gaseous RuH3, name: ruthenium trihydride; ωB97X-D3(BJ); Ru–H interatomic distance (central atom to ligand): 1.561 Å; H–Ru–H angle: 100 deg
clean (0001) surface of cobalt, surface Co atom (bonded to 9 Co, and to O of the adsorbate; 0.1 Å above the adsorbate-free surface's top heavy atom; one of 3 alike) beside intact adsorbed O2, coverage 1.19 × 10¹⁴ cm⁻²; RPBE ΔSCF on r2SCAN+rVV10 geometries (remark: its calibration, in a metal, may not carry over; at best metastable, as a reacted form is lower; about the mean of a spin-split line); cobalt 2p3/2 electron binding energy below the Fermi level after calibration against a single experimental peak: 778.23 eV
(2×1)-reconstructed Si(100) carrying one F on every dimer atom, etch step (*Si)2(*SiF)Si• + COF2(g) → (*Si)2(*SiF)SiF + COF(g) (the dangling bond taking F from COF2), lateral cell area of 1.18 nm²; rev-vdW-DF2//r2SCAN+rVV10 (remark: r2SCAN+rVV10 missed its lab check on barriers; its electronic state is in doubt; semilocal DFT tends to lower or remove radicals' barriers); activation energy Ea, referenced to the adsorbed state: 1.04 eV; transition-state energy relative to the separated reactants: 0.70 eV; Ea,rev (from the adsorbed products): 1.35 eV; Ea,overall (largest rise from any state to a later one, incl. desorption): 1.04 eV
dissociation of aqueous [NbO(OH)(H2O)4]²⁺ into [NbO(OH)2(H2O)3]⁺ and H⁺; DLPNO-CCSD(T)/CBS//B3LYP-D4 plus ωB97M-V/SMD solvation with no outer waters and a literature proton hydration energy (remark: the same calculation in ωB97M-V/SMD missed its lab check; the method's mean absolute error on like measurements is 4.4 log units); ionisation constant pKa at 25 °C: -7.2
CHCHCC on Si-terminated CoSi2(111); RPBE//rev-vdW-DF2 (remark: the same calculation in rev-vdW-DF2 missed its lab check); E_form using CH4 gas and H2 gas as references: 7.14 eV
the reaction SiH2F* → SiHF* + H* on Rh(211); RPBE//rev-vdW-DF2 (remark: a bond is so stretched that an adsorbate may be little more than its pieces); activation energy from the adsorbed reactant: 0.01 eV
methylated amorphous SiO2 (a model of SiOCH), with 2.8 Si-CH3 and 1.4 OH per nm², 1,3-diisopropylimidazol-2-ylidene adsorbed, 1.45 nm² cell; r2SCAN+rVV10 (remark: one patch of a glass that a learned potential made; the slab may have a lower form); shortest C–Si distance between the molecule and the surface (C in the molecule, Si in the surface): 1.98 Å; total Bader charge of the adsorbed molecule: 0.09 e
2H-MoSe2, Y replacing Mo (YMo); HSE06 (remark: not checked against measurements); maximum stable charge state, q_max: 0.00 e
beta-N4Si3, Mg replacing Si adjacent to C replacing Si (MgSi–CSi), charge 0, C1 symmetry, local vibrational mode: the highest of 4 found about its light atoms, mainly a stretch of N-C; r²SCAN (remark: further local modes may be missing); fraction of the mode's kinetic energy localized on the defect's C atom: 0.59; modal KE fraction (N neighbour, 1.32 Å from defect C): 0.36; angle between the c axis and the displacement of the defect C atom: 37 deg
monoclinic P21/c HfO2 with 3.12% cation-site Co doping and 1.56% of O sites vacant for charge compensation, zero pressure, one Hf31CoO63 SQS; r2SCAN+rVV10; Co effective coordination number: 5.7; average bond length of Co: 2.118 Å; Hf effective coordination number: 6.7; average bond length of Hf: 2.122 Å; O effective coordination number: 3.4; average bond length of O: 2.123 Å
gaseous IrCl3(OH)⁻, triplet, anion of: trichloro(hydroxo)iridium; ωB97X-D3(BJ); highest Hirshfeld spin population among the chlorine atoms: 0.12; Hirshfeld spin population of the OH ligand: 0.19
an isolated pair of neutral Cl and Rb atoms, lowest electronic state found, relative to the separate atoms; scalar-relativistic r2SCAN (remark: not checked against measurements); interatomic potential at 1.8 Å: 4.664 eV; interatomic potential at 2 Å: -0.087 eV; interatomic potential at 2.2 Å: -2.598 eV
low-density a-InGaZnO4 model with ρ = 5.24 g·cm⁻³, Zn atom (neighbours O at 1.85, 1.90, 2.06 and 2.10 Å; nearest metal Zn at 2.93 Å), non-defective cell, melt-quench realization 4; HSE06 ΔSCF on r2SCAN geometries (remark: not checked against measurements; a learned potential made the glass); core-electron binding energy shift ΔCEBE of Zn 2p from the Zn mean in the defect-free film: -0.02 eV
gas-phase SiH(NH2)3 fragmentation yielding SiH(NH2)2 and NH2; r2SCAN-D4//ωB97X-D3(BJ) (remark: not checked against measurements); D_0: 4.42 eV
Ni/Si-terminated NiSi(111) with one Ni atom 1.7 Å below the surface replaced by As, axes chosen so that b < a < c; RPBE on rescaled rev-vdW-DF2 geometries (remark: the same calculation in rev-vdW-DF2 missed its lab check on pure metals; metastable, as the impurity lies over 1 eV lower away from the site); substitutional formation energy E_f (μ_As from gaseous AsH3 minus 3/2 H2, μ_Ni from ferromagnetic solid Ni): 2.21 eV
unmodified HfO2(-111) in the monoclinic phase, ordered monolayer of the phosphonic acid C2H7O3P (R-PO(OH)2 → RPO3H* + H*, R = ethyl, H* on a surface anion), 4.58 × 10¹⁴ molecules/cm², 2 per cell; r2SCAN+rVV10 on rev-vdW-DF2 geometries (remark: this kind of calculation missed its lab check; such changes were mostly too negative; a proton has passed between the heads, so the equation gives their average form); vacuum level shift ΔE_vac on coating, excluding band bending: -1.30 eV